Simulation summary

columbite titanium dioxide, (001) biaxial strain, ε = -0.5% by DFT (LDA) → energy relative to the unstrained cell 0.601 meV/atom, mean in-plane stress, positive in tension -1.957 GPa
magnesium germanium nitride in No. 156, -3% strain along [0001], no Poisson relaxation by DFT-PBEsol → energy relative to the unstrained cell 9.940 meV/atom, uniaxial stress, positive in tension -8.660 GPa
MgZnTe2 in P-4m2, -2.25% biaxial strain in the (001) plane, other dimensions held by DFT (LDA) → energy relative to the unstrained cell 9.733 meV/atom, mean in-plane stress, positive in tension -2.427 GPa
B3 zinc oxide, uniaxially strained by +2.4% along [001] by DFT (LDA) → energy relative to the unstrained cell 1.078 meV/atom, uniaxial stress, positive in tension 1.496 GPa
GaAl3BAs5 in No. 160, (0001) biaxial strain, ε = +1.5% by DFT-PBEsol → energy relative to the unstrained cell 4.631 meV/atom, mean in-plane stress, positive in tension 2.305 GPa
wolframite-type indium vanadate, (001) biaxial strain, ε = -3% by DFT-PBEsol → energy relative to the unstrained cell 17.95 meV/atom, mean in-plane stress, positive in tension -9.074 GPa
ZrS2Br2 in No. 12, (001) biaxial strain, ε = +1% by r2SCAN+D3(BJ)-ATM → energy relative to the unstrained cell 1.390 meV/atom, mean in-plane stress, positive in tension 0.827 GPa
half-Heusler ZrNiGe, (001) biaxial strain, ε = +3% by DFT-PBEsol → energy relative to the unstrained cell 25.24 meV/atom, mean in-plane stress, positive in tension 7.918 GPa
zirconia in No. 137, uniaxially strained by -1% along [001] by DFT (LDA) → energy relative to the unstrained cell 1.392 meV/atom, uniaxial stress, positive in tension -3.515 GPa
BaSbO3 in No. 148, (11-20)-plane biaxial strain: -2.25%, cell clamped out of plane by DFT (r2SCAN) → energy relative to the unstrained cell 15.32 meV/atom, mean in-plane stress, positive in tension -7.603 GPa
GaAlNAs in No. 160, sheared by +2.4% between the [0001] and [11-20] axes by PET-MAD-S 1.6 (machine-learned potential) → energy relative to the unstrained cell 1.403 meV/atom, shear stress 1.199 GPa
Rb2MgCdF6 in No. 225, (001) biaxial strain, ε = +0.75% by DFT (r2SCAN) → energy relative to the unstrained cell 0.749 meV/atom, mean in-plane stress, positive in tension 1.046 GPa
arsenopyrite-type iridium pernitride, uniaxially strained by -2.4% along [010] by DFT (r2SCAN) → energy relative to the unstrained cell 14.62 meV/atom, uniaxial stress, positive in tension -21.86 GPa
ordered Sn0.2Si0.3Ge0.5 in No. 160, sheared by +1.5% between the [0001] and [1-100] axes by DFT-PBEsol → energy relative to the unstrained cell 0.638 meV/atom, shear stress 0.565 GPa
rock-salt magnesium selenide, (001) biaxial strain, ε = -2% by PET-OMAD-S (machine-learned potential) → energy relative to the unstrained cell 7.701 meV/atom, mean in-plane stress, positive in tension -3.217 GPa
ordered CdS0.25Se0.75 in No. 160, (0001) biaxial strain, ε = +1% by DFT-PBEsol → energy relative to the unstrained cell 1.494 meV/atom, mean in-plane stress, positive in tension 0.875 GPa